PBEsol gives aluminum at the silicon position (Al_Si) (next to 1 Ge, 4 Si and 5 W) in WGeSi [No. 99] (1 in 16) an energy of substitution of 0.17 eV.
HSE06 predicts that tin at the arsenic position (Sn_As) (site 2 of 6) in In4Ga3As6Sb [No. 8] (1 in 18) (remark: doubtful: it includes the strain energy of another functional's geometry) has an energy of substitution of 1.81 eV.
PBEsol predicts that Y substituting for Bi in rhombohedral BiFeO3 [R3c] (1 in 8) has an energy of substitution of -5.75 eV.
MACE-MPA-0 (machine-learned potential) predicts that hafnium at the titanium position (Hf_Ti) in TiRu3RhAl3 [No. 99] (1 in 4) has an energy of substitution of 0.28 eV.
PET-OMAD-S (machine-learned potential) predicts that germanium at the bismuth position (Ge_Bi) in Cu4BiP10 [No. 160] (1 in 4) has an energy of substitution of -0.30 eV.
OFR2 predicts that chlorine at the selenium position (Cl_Se) (site 1 of 2) in Sc5SbSe4 [No. 12] (1 in 12) (remark: doubtful: it includes the strain energy of another functional's geometry) has an energy of substitution of 0.94 eV.
HSE06 gives cadmium at the zinc position (Cd_Zn) in Zr3IrRhAuZn3 [No. 143] (1 in 9) an energy of substitution of 0.54 eV.
HSE06 predicts that nickel at the zinc position (Ni_Zn) in La3Pt4Zn4 [No. 12] (1 in 12) has an energy of substitution of 0.82 eV.
PBEsol gives aluminum at the scandium position (Al_Sc) in monoclinic wolframite scandium niobate (1 in 4) an energy of substitution of 1.97 eV.
r2SCAN gives zinc at the copper position (Zn_Cu) in AgCuHgGeS4 [No. 82] (1 in 4) an energy of substitution of -0.23 eV.
r2SCAN predicts that antimony at the tellurium position (Sb_Te) in magnesium ditelluride [No. 58] (1 in 32) has an energy of substitution of 1.30 eV.
PET-OMAD-S (machine-learned potential) gives mercury at the indium position (Hg_In) in AuAg2In [No. 119] (1 in 8) an energy of substitution of 0.30 eV.